First-principles data

Ba2SnPbO6 (P4/mmm) by PBEsol → cell volume per atom 14.9 Å³ per atom
TaSiC2 (P-4m2) by RPBE → frequency of the lowest Γ-point optical mode (negative values denote imaginary frequencies) 193.7 cm⁻¹
Bi4S3Te3, 2D slab, uniaxial strain of +3% in the sheet plane, transverse to the shortest primitive vector by LDA (remark: doubtful) → valence band maximum below the vacuum level 5.56 eV
Ba2SrTi3O9 (Amm2), (001)-plane biaxial strain: -1.6% by PET-OMAD-S (machine-learned potential) → strain energy 7.058 meV atom⁻¹, average in-plane stress (σxx + σyy)/2 (tensile > 0) -5.877 GPa
Co3Ni3Cd2N2 (Pmmm), +3% [100] uniaxial strain by PBE → mean density of states in a window of roughly ±0.2 eV centred on EF 0.844 states/eV per atom, spin polarisation near the Fermi level -52.25 %, largest local spin magnetic moment μ_spin 1.115 μB
KLaRu2O6 (P4/mmm), -2.4% [001] uniaxial strain by PBE → mean lateral strain ε_lat 0.946 %
IrPt3Ge2Si2 (Pm) by PBE → unit cell dimension a 5.610 Å, unit-cell parameter b 3.670 Å, cell parameter along the c axis 6.160 Å, D_calc 12.82 g/cm³, average nearest-neighbour interatomic distance 2.447 Å, lattice angle β of the conventional cell 90.18 degrees
SnSiO3 (Cm) by PBEsol → formation energy -2.03 eV/atom
Mg3Fe2Ga7 (C2/c) by PBE → cell volume per atom 17.1 Å³ per atom
LuScSi2O7 (C2) by PBE → hole effective mass mh* harmonically averaged over directions 2.858 mₑ
rock-salt SnP (Fm-3m) by AM05 → mean density of states in a window of roughly ±0.2 eV centred on EF 0.311 states/eV per atom, average Fermi velocity 14.21 10⁵ m/s
Mg2Cd3ZnTe6 (C222), -0.5% uniaxial strain along [100] by PBE → electron band mass 0.10 mₑ
HfTiS4 (P2/m), +1.5% shear, axes [010] and [001] by rev-vdW-DF2 → frequency of the lowest Γ-point optical mode (negative values denote imaginary frequencies) -83.57 cm⁻¹
MnFe2Co2Ni7 (Pmmm) by PBE → mean density of states in a window of roughly ±0.4 eV centred on EF 0.877 states/eV per atom, spin polarisation near the Fermi level -36.40 %, largest local spin magnetic moment μ_spin 3.199 μB
PbSiGe2 (Pmm2), +4.5% [100] uniaxial strain by rev-vdW-DF2 → cell volume per atom 27.7 Å³ per atom
LuGaPb (Imma) by PBE → cell volume per atom 25.2 Å³ per atom
YZn3PAs2 (P-6m2) by LDA → hole effective mass mh* harmonically averaged over directions 0.130 mₑ
Na3Li2Cl5 (C2/m) by PET-OMat-S (machine-learned potential) → frequency of the lowest Γ-point optical mode (negative values denote imaginary frequencies) -55.77 cm⁻¹
NaBiS2 (R-3m) by r²SCAN+D3(BJ) → electron band mass 0.27 mₑ
Si3GeSn2 (P3m1) by HSE06 → calculated energy gap 0.29 eV
PbRuO4 (Cmmm) by LDA → net magnetic moment μ 0.00 Bohr magnetons per atom
PtS (P42/mmc), +1.8% shear strain between [110] and [001] by PET-OMAD-S (machine-learned potential) → frequency of the lowest Γ-point optical mode (negative values denote imaginary frequencies) 103.8 cm⁻¹
HgMgSeTe (R3m) by MACE-MPA-0 (machine-learned potential) → formation energy -0.64 eV/atom
cubic CoZrF6 (Fm-3m), +2% biaxial strain in the (110) plane by r²SCAN+rVV10 → calculated energy gap 1.25 eV